compound, space group, case, functional, result
ScAl7N8, Cm, "Ir on Al's site, an ordered alloy, on the 2a site with 4 N neighbours at a mean 1.91 Å", r2SCAN, "distance from the Ir atom to its nearest neighbour, N (charge -2) 2.06 Å; displacement of the Ir atom from the lattice site (charge -2) 0.48 Å; distance from the Ir atom to its nearest neighbour, N (charge -3) 2.05 Å; displacement of the Ir atom from the lattice site (charge -3) 0.59 Å; distance from the Ir atom to its nearest neighbour, N (charge -4) 2.16 Å; displacement of the Ir atom from the lattice site (charge -4) 0.67 Å"
Al7BN8, Cm, "Ir_B center, alloy with an ordered atomic arrangement", r2SCAN, "distance from the Ir atom to its nearest neighbour, N (charge +2) 1.93 Å; displacement of the Ir atom from the lattice site (charge +2) 0.29 Å; distance from the Ir atom to its nearest neighbour, N (charge +1) 2.02 Å; displacement of the Ir atom from the lattice site (charge +1) 0.32 Å; distance from the Ir atom to its nearest neighbour, N (charge 0) 2.10 Å; displacement of the Ir atom from the lattice site (charge 0) 0.31 Å"